Simulation summary

We ran RPBE-D3//r2SCAN+rVV10 on H2S/m-ZrO2(001) (clean surface) (undissociated, 0.93 molecules/nm²) (remark: not checked against measurements; the surface is metastable, as it has a lower form; at best metastable, as a reacted form is lower in r2SCAN+rVV10) and found that its binding energy to the surface (negative if bound) is -0.73 eV.

We ran HSE06-D3//r2SCAN+rVV10 on H2O adsorbed on fluorinated monoclinic HfO2(-111), with 18.3 F per nm² (coverage 0.76 per nm², intact) (remark: not checked against measurements; the surface is metastable, as it has a lower form; a bond of the surface opens) and found that its binding energy to the surface (negative if bound) is -1.12 eV.

We ran r2SCAN+rVV10 on SiH2(NHtBu)2 adsorbed on amorphous InGaZnO4 with 6.9 OH per nm² (undissociated, 0.43 molecules/nm²) (remark: not checked against measurements; one small patch, and a learned potential made the glass; the surface is metastable, as it has a lower form; a bond of the surface opens) and found that its binding energy to the surface (negative if bound) is -1.69 eV.

We ran r2SCAN+rVV10 on H2O2 on the OH/H-terminated Si0.5Ge0.5(100) surface (OH on each dimer's Si, H on its Ge, on alternate sides of the row) (undissociated, 0.82 molecules/nm²) (remark: not checked against measurements; one random arrangement of the alloy; at best metastable, as a reacted form is lower in r2SCAN+rVV10) and found that its binding energy to the surface (negative if bound) is -0.70 eV.

When AlEt3 adsorbed on β-Si3N4(0001) with 6.0 F and 6.0 NH per nm² (undissociated, 0.67 molecules/nm²) is calculated with ωB97M-V//r2SCAN+rVV10 (remark: not checked against measurements; counts from the monomer, though the vapour can be largely dimers; at best metastable, as a reacted form is lower in r2SCAN+rVV10), the binding energy to the surface (negative if bound) is -0.95 eV.

We ran RPBE//rev-vdW-DF2 on Rh(acac)3 adsorbed on Rh(111) precovered with 0.6 acac per nm² (1.57 nm² cell, acac: acetylacetonate) (remark: the same calculation in rev-vdW-DF2 missed its lab check on clean surfaces) and found that its ΔE_ads (negative for stable adsorption) is 1.95 eV and its ΔE_ads relative to the clean surface (positive = weaker adsorption) is 0.40 eV.

We ran optB88-vdW//rev-vdW-DF2 on CH3 on Mo(321) (remark: the same calculation in rev-vdW-DF2 missed its lab check) and found that its ΔE_ads (negative for stable adsorption) is -2.76 eV and its formation energy w.r.t. CH4(g) + H2(g) is -0.35 eV.

When Al(CH3)2Cl adsorbed on Al-terminated θ-CuAl2(001) precovered with 10.9 N per nm² (1.46 nm² cell) is calculated with rev-vdW-DF2 (remark: this method missed its lab check on clean surfaces; the surface itself rearranges; may include a further rebuilding of the surface), the ΔE_ads (negative for stable adsorption) is -2.19 eV.

When tBuNH2 adsorbed on bare α-Al2O3(0001) (undissociated, 0.73 molecules/nm²) is calculated with RPBE-D3//r2SCAN+rVV10, the binding energy to the surface (negative if bound) is -2.06 eV.

We ran CCSD(T)-corrected RPA+rSE//r2SCAN+rVV10 on H2O adsorbed on α-cristobalite SiO2(101) with 4.9 Si-CH3 per nm² (coverage 0.61 per nm², intact) (remark: not checked against measurements) and found that its binding energy to the surface (negative if bound) is -0.32 eV.

When cyclo[CH(CH(CH3)2)CH2CH2CH(CH3)CH2CH2] adsorbed on Ru(0001) is calculated with r2SCAN+rVV10//rev-vdW-DF2 (remark: the same calculation in rev-vdW-DF2 missed its lab check), the ΔE_ads (negative for stable adsorption) is -1.41 eV and the formation energy w.r.t. CH4(g) + H2(g) is 5.69 eV.

When CH3 adsorbed on Co/Si-terminated CoSi(100) precovered with 7.7 O per nm² (1.17 nm² cell) is calculated with RPBE//rev-vdW-DF2 (remark: the same calculation in rev-vdW-DF2 missed its lab check on clean surfaces; the surface itself rearranges; the layer rearranges into a lower form than its reference; the layer has a lower arrangement that the search missed), the ΔE_ads (negative for stable adsorption) is -2.11 eV and the ΔE_ads relative to the clean surface (positive = weaker adsorption) is -0.33 eV.

When H2S adsorbed on Si(100)-(2×1) with one OH and one H per dimer, all OH on the same side of the row (undissociated, 0.85 molecules/nm²) is calculated with CCSD(T)-corrected RPA+rSE//r2SCAN+rVV10 (remark: not checked against measurements), the binding energy to the surface (negative if bound) is -0.38 eV.

When MoO2I adsorbed on Si-terminated hexagonal MoSi2(10-11) is calculated with RPBE//rev-vdW-DF2 (remark: the same calculation in rev-vdW-DF2 missed its lab check), the ΔE_ads (negative for stable adsorption) is -3.32 eV and the formation energy (reference phases: Mo(s), HI(g), H2O(g), H2(g)) is -2.05 eV.

We ran r2SCAN+rVV10 on the F adatom on AlN(0001) with 3/4 of the top-layer Al atoms capped by NH2 and 1/4 by NH3 (coverage of 1.00 nm⁻²) (remark: not checked against measurements; the slab has an unscreened polarization field) and found that its binding energy to the surface (negative if bound) is -2.35 eV and its adsorption energy referenced to half a gas-phase F2 molecule is -1.49 eV.

When BH3 on B-precovered Ir(111) (21.3 B/nm²) (slab area 1.03 × 10⁻¹⁴ cm² per cell) is calculated with rev-vdW-DF2 (remark: this method missed its lab check on clean surfaces; the surface itself rearranges; the search may have missed a lower arrangement of the layer), the ΔE_ads (negative for stable adsorption) is -2.26 eV and the ΔE_ads relative to the clean surface (positive = weaker adsorption) is 0.52 eV.

We ran rev-vdW-DF2 on EtNH2 adsorbed on bare Cu(111) (undissociated, 1.14 molecules/nm²) (remark: the same calculation in r2SCAN+rVV10 missed its lab check) and found that its binding energy to the surface (negative if bound) is -0.87 eV.

When AlCl3 adsorbed on the Al/Rh termination of RhAl(110) is calculated with rev-vdW-DF2 (remark: this method missed its lab check), the ΔE_ads (negative for stable adsorption) is -1.94 eV and the ΔEf (vs. Al(s), HCl(g), H2(g)) is -4.94 eV.

We ran optB88-vdW//rev-vdW-DF2 on SiH3Cl on W(110) (remark: the same calculation in rev-vdW-DF2 missed its lab check; some starts fell apart, so it may be short-lived) and found that its ΔE_ads (negative for stable adsorption) is -2.51 eV and its formation energy referenced to gas-phase SiH4, HCl and H2 is -3.30 eV.

When HNMe2 adsorbed on θ-TaN(0001), with a full layer of NH in the places of the next N (undissociated, 1.12 molecules/nm²) is calculated with r2SCAN+rVV10 (remark: not checked against measurements; an idealized termination), the binding energy to the surface (negative if bound) is -0.43 eV.

When SiH3(NMe2) adsorbed on TiN(111), with a full layer of NH in the places of the next N (undissociated, 1.08 molecules/nm²) is calculated with rev-vdW-DF2 (remark: not checked against measurements; an idealized termination), the binding energy to the surface (negative if bound) is -0.45 eV.

When CF3COOH on the hydroxylated (001) facet of anatase-phase TiO2 carrying 4.7 terminal OH groups per nm² (undissociated, 0.78 molecules/nm²) is calculated with ωB97M-V//r2SCAN+rVV10 (remark: not checked against measurements; the real surface's reconstruction is left out), the binding energy to the surface (negative if bound) is -0.86 eV.

When Sn(NMe2)4 adsorbed on fluorinated wurtzite ZnO(10-10), with 11.9 F per nm² (undissociated, 0.75 molecules/nm²) is calculated with r2SCAN+rVV10 (remark: not checked against measurements; the surface is metastable, as it has a lower form; a bond of the surface opens), the binding energy to the surface (negative if bound) is -2.72 eV.

We ran r2SCAN+rVV10 on iPrOH adsorbed on bare Ge(100), with buckled dimers (p(2×2)) (coverage 0.78 per nm², intact) (remark: this method missed its lab check) and found that its binding energy to the surface (negative if bound) is -1.06 eV.